Simulation summary

formula	space group	case	theory	¹⁷O isotropic hyperfine coupling constant [MHz]	¹⁷O anisotropic HFCC A_aniso (A∥ = A_iso + 2A_aniso) [MHz]	Voronoi atomic spin population ρ [electrons]
monoclinic HfO2	P21/c	niobium–sulfur defect pair (NbHf–SO), charge -1, spin 1, on the O site with 3 Hf at a mean 2.08 Å, about C1 symmetry, nucleus: O with 3 Hf at 2.12 to 2.23 Å and 1 Nb at 2.17 Å, 2.17 Å from the atom with the most spin	DD-PBE0 on HSE06 geometries	-0.56	-2.31	0.071